First-principles data

CuScSnTe3 [Cmcm]
functional: r2SCAN+rVV10 shifted to the HSE06 gap
refractive index extrapolated to infinite wavelength: 4.02
high-frequency dielectric constant: 16.1
589 nm refractive index: 5.63
birefringence in the long-wavelength limit: 0.271
birefringence Δn at 589 nm: 0.736
direct optical absorption onset E_onset at 1 μm⁻¹: 1.44 eV

Y4RhIn12 [Im-3m]
functional: DFT-r2SCAN
C11: 121 GPa
C12: 44.3 GPa
C44: 37.0 GPa

ThPtAl4Ge2 [R-3m]
functional: DFT-r2SCAN
electronic density of states N(E_F) with SO coupling: 0.29 per eV per atom

Ba3ThS7 [Imm2]
functional: r2SCAN+rVV10
energy separation between the two highest valence bands: 0.09 eV